Computed values

4H-SiC, Ag_{i} migration, +1 charge state by RPA+ on r²SCAN's orbitals (remark: this method missed its lab check) → ΔE_m for migration in the (0 0 1) plane 0.53 eV
(100)-oriented Ca6GeO8 surface in Fm-3m, top layer Ca2GeO4, then O, from the bulk band edges by DFT (r2SCAN) → E_vac − E_CBM 1.75 eV
AlN, Sc_{Al}–Zr_{Al} complex by DFT (r2SCAN) → binding energy E_b for Sc_{Al}^0 + Zr_{Al}^+1 -> (Sc_{Al}–Zr_{Al})^+1 (positive = bound) 0.01 eV, binding energy E_b for Sc_{Al}^0 + Zr_{Al}^0 -> (Sc_{Al}–Zr_{Al})^0 (positive = bound) 0.32 eV, binding energy E_b for Sc_{Al}^0 + Zr_{Al}^-1 -> (Sc_{Al}–Zr_{Al})^-1 (positive = bound) 0.77 eV
(011)-oriented IrGe surface in Pnma, top layer Ge, then Ir by DFT (r2SCAN) → WF 4.74 eV
ZnK4As2 in R-3m, v_{Zn} center by hybrid DFT (HSE06) → (+2/+1) defect level above the top of the valence band 0.04 eV, (+2/+1) defect level below the bottom of the conduction band 1.39 eV, (+1/0) defect level above the top of the valence band 0.88 eV, (+1/0) defect level below the bottom of the conduction band 0.55 eV
(100)-oriented Mg4Te3Se surface in P-4m2, top layer Mg2Te2, then Mg2TeSe, from the bulk band edges by r²SCAN+rVV10 → ionization potential 6.28 eV
AlTi2C in R-3m, neutral v_{Al} center, Al-rich by DFT (r2SCAN) → E_form 2.24 eV
(10-10)-oriented Al3Ir surface in P6_3/mmc, top layer half a layer of Al, then IrAl2 by DFT (r2SCAN) → outward relaxation of surface Al atoms relative to the slab center -0.07 Å
Ba3Mg7In4 in C2/m, (010) surface, ending in Ba3Mg7In4 over Ba3Mg7In4 by DFT (r2SCAN) → tensile surface stress τ averaged over in-plane directions 0.7 N/m
Ba3P2S8 in P-3m1, (10-11) surface, ending in 2 S over Ba by r²SCAN+rVV10 → outward relaxation of surface S atoms relative to the slab center 0.05 Å
GaP, N_{i} migration, neutral, unpaired electrons: 1 by CCSD(T) embedded in RPA+ (remark: The program warned of lost_moment; The region's orbitals weren't clearly set apart from the rest in both structures, so the two regions may not be alike; The program warned of embedding_orbital_count_uncertain and lost_moment) → three-dimensional diffusion barrier 1.43 eV
Zr0.744Ti0.256S2 in P-3m1, random mixed crystal by hybrid DFT (HSE06) → theoretical energy gap 1.38 eV
Ir2NiBa3O9 in P6_3/mmc by DFT (r2SCAN) → net spin moment 0.40 Bohr magnetons per atom
spodumene (AlLiSi2O6), Al_{Li} center, in the growth that favours it most by r²SCAN with HSE06 band edges → energy of formation for net charge -4 with the electron chemical potential at the VBM 31.73 eV
Zn4MgS5 in P3m1, Gd_{Zn} center, site 1b at 1/3 2/3 0.1 by r²SCAN with HSE06 band edges (remark: further charges may be stable) → zero-phonon line energy E_ZPL for capture of a hole by the defect with charge 0 3.26 eV, structural relaxation energy after a defect of charge 0 captures a hole 0.29 eV, avg. phonon energy (h⁺ capture at q = 0) 44 meV, lower limit on the Huang–Rhys factor for hole capture by a center of charge 0 6.6, classical barrier for nonradiative hole capture in charge state 0 7.73 eV, photoluminescence peak energy for radiative recombination of a valence-band hole with the defect in charge state 0 2.98 eV
BeAg2GeS4 in I-4, F_{S} center by r²SCAN with HSE06 band edges → (+1/0) defect level above the top of the valence band 1.06 eV, (+1/0) defect level below the bottom of the conduction band 1.60 eV, (0/-1) defect level above the top of the valence band 1.19 eV, (0/-1) defect level below the bottom of the conduction band 1.47 eV